Calculated properties

the BaO$_3$Pd$_2$ (1 0 1) surface [I4$_1$/amd, no. 141] (outermost layer a half-occupied layer of Pd, subsurface BaO) was studied in r²SCAN, where its outward relaxation of surface Pd atoms relative to the slab center equals -0.04 Å.
the Mg$_2$PtY (0 1 0) surface [Cmcm, no. 63] (outermost layer Y, subsurface 2 Mg) was studied in r²SCAN, where its outward relaxation of surface Y atoms relative to the slab center equals -0.07 Å.
Within r²SCAN, the AlBiIrO$_6$ (10$\bar{1}$2) surface [P$\bar{3}$1c, no. 163] (outermost layer 2 O, subsurface 2 O and AlIr) is found to have an outward relaxation of surface O atoms relative to the slab center of -0.12 Å.
the AuCu$_2$Ga (0 0 1) surface [Pmmn, no. 59] (outermost layer Au, subsurface Ga) was studied in r²SCAN, where its outward relaxation of surface Au atoms relative to the slab center equals -0.20 Å.
Within r²SCAN, the Ir$_2$MgTa (1 1 2) surface [I4/mmm, no. 139] (outermost layer Ir2MgTa, subsurface Ir2MgTa) is found to have an outward relaxation of surface Ir atoms relative to the slab center of -0.14 Å, an outward relaxation of surface Ta atoms relative to the slab center of -0.15 Å and an outward relaxation of surface Mg atoms relative to the slab center of 0.46 Å.
Within r2SCAN+rVV10, the CsSe$_3$Sn (1 0 0) surface [P$\bar{1}$, no. 2] (outermost layer Se, subsurface CsSnSe) is found to have an outward relaxation of surface Se atoms relative to the slab center of -0.03 Å.
the CuMg$_4$Rh (1 0 0) surface [I422, no. 97] (outermost layer a half-occupied layer of RhCu, subsurface 2 Mg) was studied in r²SCAN, where its outward relaxation of surface Rh atoms relative to the slab center equals -0.21 Å and its outward relaxation of surface Cu atoms relative to the slab center equals -0.08 Å.
the Cu$_4$Nb$_5$Si$_4$ (1 1 0) surface [I4/m, no. 87] (outermost layer Cu, subsurface NbCuSi) was studied in r²SCAN, where its outward relaxation of surface Cu atoms relative to the slab center equals -0.24 Å.
Within r²SCAN, the (10-11) surface of K3Nb3O6(BO3)2 [P-62m] (ending in half a plane of NbO over K) is found to have an outward relaxation of surface Nb atoms relative to the slab center of -0.32 Å and an outward relaxation of surface O atoms relative to the slab center of 0.48 Å.
the Al$_8$GdMn$_4$ (1 1 0) surface [I4/mmm, no. 139] (outermost layer a half-occupied layer of Mn, subsurface 2 Al) was studied in r²SCAN, where its outward relaxation of surface Mn atoms relative to the slab center equals -0.04 Å.
the B$_2$LaOs$_2$ (0 1 0) surface [Fddd, no. 70] (outermost layer B, subsurface LaOs$_2$) was studied in r²SCAN, where its outward relaxation of surface B atoms relative to the slab center equals -0.29 Å.
the CuHf$_4$Si$_4$ (0 1 0) surface [C2/m, no. 12] (outermost layer CuHf4Si4, subsurface CuHf4Si4) was studied in r²SCAN, where its outward relaxation of surface Hf atoms relative to the slab center equals -0.12 Å, its outward relaxation of surface Si atoms relative to the slab center equals 0.08 Å and its outward relaxation of surface Cu atoms relative to the slab center equals -0.02 Å.
the AuZr$_2$ (0 0 1) surface [I4/mmm, no. 139] (outermost layer a half-occupied layer of Au, subsurface Zr) was studied in r²SCAN, where its outward relaxation of surface Au atoms relative to the slab center equals -0.20 Å.
Within r²SCAN, the AgO$_3$Ru (10$\bar{1}$4) surface [R$\bar{3}$, no. 148] (outermost layer Ag, subsurface RuO) is found to have an outward relaxation of surface Ag atoms relative to the slab center of -0.55 Å.
the GaHo$_3$O$_6$ (1 0 0) surface [Cmc2$_1$, no. 36] (outermost layer a half-occupied layer of O, subsurface Ho, a half-occupied layer of O and HoGaO$_2$) was studied in r²SCAN, where its outward relaxation of surface O atoms relative to the slab center equals -0.83 Å.
Within r²SCAN, the (110) surface of Heusler Au2ZrIn [Fm-3m] (ending in Au2ZrIn over Au2ZrIn) is found to have an outward relaxation of surface Au atoms relative to the slab center of 0.04 Å, an outward relaxation of surface Zr atoms relative to the slab center of -0.18 Å and an outward relaxation of surface In atoms relative to the slab center of 0.23 Å.